Simulation summary

Within binary-encounter-Bethe (BEB) theory on G0W0 levels//ωB97X-D3(BJ), gaseous SbH2(iPr) (name: dihydrido(isopropyl)antimony) (remark: not checked against measurements) is found to have a total electron-impact ionization cross section at 70 eV of 14.8 Å², a total electron-impact ionization cross section at 100 eV of 13.9 Å², a total electron-impact ionization cross section at 200 eV of 10.5 Å², a total electron-impact ionization cross section at 500 eV of 5.94 Å² and a total electron-impact ionization cross section at 1000 eV of 3.55 Å².
One impact of a neutral 25 eV Xe atom on dimerized Si0.5Ge0.5(100) (2×1) with one Cl adsorbed on every dimer atom (vertical incidence, aimed 0.1 Å from the highest Si, line passing 0.64 Å from an Cl at z = +1.9 Å and 0.10 Å from an Si at z = 0 (z up from the top), slab 0 K) was studied in r²SCAN (remark: not checked against measurements; one trajectory, not a mean), where its net energy change of the relaxed slab plus any departed species at rest, relative to the pristine slab and the free projectile equals 5.82 eV.
The reaction N-Ta(NtBu)(NEt2)2* + H → N-Ta(NtBu)(NEt2)* + HNEt2 (ligand's removal by a hydrogen atom; following N-H* + Ta(NtBu)(NEt2)3 → N-Ta(NtBu)(NEt2)2* + HNEt2; the grafted Ta is bonded to one N of the surface) on θ-TaN(0001), with a full layer of NH in the places of the next N (0.89 nm² cell) was studied in RPBE//r²SCAN+rVV10 (remark: not checked against measurements; its electronic state is in doubt), where its surface reaction barrier from the adsorbed reactant, E_act equals 0.92 eV, its relative energy of the transition state (zero = separated reactants) equals 0.08 eV and its reverse activation energy from the adsorbed products equals 2.80 eV.
Within r²SCAN+rVV10, OH over fluorinated c-Y2O3(111) (bixbyite, 9.3 F per nm²) (undissociated, 0.52 molecules/nm²) (remark: a self-trapped state could be lower; the gap nearly closes, so it's sensitive to the cell and method; one of several forms of this termination; a bond of the surface opens) is found to have a shortest adsorbate–surface O–Y distance of 2.36 Å, a shortest H···F hydrogen-bond distance (adsorbate O-H donor) of 1.84 Å and a largest O-H bond length change upon adsorption of 0.000 Å.
Within r²SCAN on HSE06 geometries, the C–Zn complex (C_O–Zn_Al) in alpha-Al2O3 (charge 0, spin 1/2, about C1 symmetry, nucleus: Zn with 4 O at 1.93 to 2.11 Å, part of the defect, 2.46 Å from the atom with the most spin) (remark: this charge is never the stable one; the isotropic part lacks core polarization) is found to have a ⁶⁷Zn isotropic hyperfine interaction A_iso of -2.54 MHz and a ⁶⁷Zn dipolar hyperfine coupling T (A∥ = a_iso + 2T) of 3.80 MHz.
Within r²SCAN, the B–P complex (B_Si–P_Si) in zircon-type HfSiO4 (charge 0, Cs symmetry, local vibrational mode: the 4th highest of 6, in a phonon gap) (remark: its lab check passed, but had no case like this) is found to have a harmonic vibrational wavenumber of 783 cm⁻¹ and an ω_harm (defect B: ¹¹B → ¹⁰B) of 809 cm⁻¹.
Within harmonic transition-state theory on rev-vdW-DF2, SiH3F(ads) → SiH3(ads) + F(ads) on clean Si-terminated ZrSi2(021), axes c < a < b (remark: this method missed its lab check on barriers; DFT didn't follow the whole path) is found to have a base-10 logarithm of the forward reaction rate constant in s⁻¹ at 200 °C of 7.0, a base-10 logarithm of the forward reaction rate constant in s⁻¹ at 300 °C of 7.8, a base-10 logarithm of the forward reaction rate constant in s⁻¹ at 400 °C of 8.3, a log10 k_b (s⁻¹ per site, unit coverages) at 300 °C of -0.7 and a reactive sticking coefficient at 300 °C (log10) of -3.9.
Within GGA-PBEsol, the band of the N-C stretch of CH2 bonded to C and N (mixed with the N-C stretch of CH3 bonded to N; the highest in wavenumber of 4 such; one mode per cell) at the reacting site after the step Hf(NEtMe)4 → Hf(NEtMe)3* + NEtMe* on clean β-Si3N4(0001) surface (cell area 1.5 nm²) (remark: the product may have lower forms) is found to have an average bond length for the stretching mode of 1.447 Å.
The Au–Fe complex (Au_Si–Fe_i) in Si (charge -1, spin 2, about Cs symmetry, nucleus: Si with 4 Si at 2.34 to 2.41 Å and 1 Fe at 2.57 Å, 2.57 Å from the atom with the most spin) was studied in DD-PBE0 on HSE06 geometries (remark: the ground state is unsure), where its spin-up minus spin-down electron count in the atom's Voronoi cell equals 0.040 electrons.
Within RPBE//rev-vdW-DF2, the transfer of one hydrogen atom from (CH3)3CNH2* to the surface, leaving CH3C(CH2)(CH3)NH2*, on Ir(111) initially covered with 1.9 EtCp groups/nm² (surface cell area 1.61 nm²) is found to have an intrinsic activation energy of the surface step, from the adsorbed reactant of 1.28 eV.
Within HISS, H-decorated C_Si near the (001) Si–HfO2 interface (3.2 Å below the upper HfO2/Si(001) interface (interface 1), in the Si) (remark: one site in one model; shallow levels aren't counted; the passivant doesn't stay bonded at the defect; its depth differs with its charge) is found to have a stable charge state at the Si VBM of 1 e and a thermodynamically stable charge state for E_F at the Si CBM of -1 e.
Within ωB97X-D3(BJ), the gas-phase abstraction pathway from MoI4 + CH3 to MoI3 + CH3I is found to have a Hirshfeld atomic charge of molybdenum in product 1 of 0.35 e, a r_C–I (new bond in product 2) of 2.12 Å, a MBO(C–I) for the new bond in the second product of 1.05 and a Hirshfeld charge on C in the second product of -0.12 e.